Computed values

| compound | space group | case | functional | result | lab value |
|---|---|---|---|---|---|
| tetragonal Zr3SiO8 | No. 121 | point defect F_O (4-fold site), 1 in every 32 substituted | r2SCAN+rVV10 | net magnetic moment of the simulation cell (spin only) 0.991 Bohr magnetons; maximum local spin moment 0.362 Bohr magnetons | - |
| zinc-blende CdTe | - | - | GLLB-SC | hole conductivity effective mass (directional harmonic mean) 0.193 m_0 | hole mass 0.72 m_e |
| trigonal Sc6PtTe2 | No. 157 | point defect N_i×, 27-atom host supercell | HSE12s | DOS near EF (about ±0.4 eV) 0.694 states/eV per atom | - |
| Co2Pd4Ni5 | C2/m | - | PBEsol+DMFT | largest paramagnetic-state d-shell local moment at long times 1.660 Bohr magnetons; highest instantaneous on-site magnetic moment of the d electrons 1.906 Bohr magnetons; quasiparticle mass enhancement factor m*/mb 3.826 | - |